DFT (PBEsol) gives Ti5Co2 (C2/c) (remark: doubtful: the average over energy may be far from the value at the Fermi level itself, and can even change the other way) an average DOS within approximately ±0.4 eV of the Fermi level of 1.101 states/eV per atom.
DFT (PBEsol) gives TaW4MoN6 (P-6m2) ((11-20) biaxial strain, ε = +3%) an average DOS within approximately ±0.4 eV of the Fermi level of 0.507 states/eV per atom, an elastic strain energy of 42.12 meV per atom and an average in-plane stress (tensile positive) of 21.70 GPa.